Simulation summary

Calculations on the reaction HCl* → Cl* + H* on Mo(110) precovered with 5.3 C per nm² (1.12 nm² cell) with harmonic transition-state theory on RPBE//rev-vdW-DF2 (remark: an adsorbed state may be short-lived; the layer has a lower arrangement that the search missed; the saddle is mainly another motion than the bond's breaking) yield a log10 of the forward rate constant in s⁻¹ (200 °C) of 12.8, a log10 of the forward rate constant in s⁻¹ (300 °C) of 12.8 and a log10 of the forward rate constant in s⁻¹ (400 °C) of 12.8.

With harmonic transition-state theory on rev-vdW-DF2, we obtain for the reaction Ru(acac)3* + O* → Ru(acac)2* + CH3C(O)2CHC(CH3)O* on Ru(0001) (acac: acetylacetonate) (remark: this method missed its lab check on barriers; an adsorbed state has a lower form, perhaps behind a barrier; the saddle is only one stage's, and another may be higher; a lower minimum lies just before the saddle; DFT didn't follow the whole path) a log10 of the forward rate constant in s⁻¹ (200 °C, per site at unit coverages) of 2.1, a log10 of the forward rate constant in s⁻¹ (300 °C, per site at unit coverages) of 3.9 and a log10 of the forward rate constant in s⁻¹ (400 °C, per site at unit coverages) of 5.2.

Calculations on NH_ads → H_ads + N_ads on the (111) surface of rhodium with harmonic transition-state theory on r²SCAN+rVV10//rev-vdW-DF2 (remark: the same calculation in rev-vdW-DF2 missed its lab check on barriers; the slab's lower magnetic state isn't used) yield a log10 of the forward rate constant in s⁻¹ (200 °C) of 2.2, a log10 of the forward rate constant in s⁻¹ (300 °C) of 4.2, a log10 of the forward rate constant in s⁻¹ (400 °C) of 5.6 and a log10 of the backward rate constant in s⁻¹ (300 °C, per site at unit coverages) of 3.0.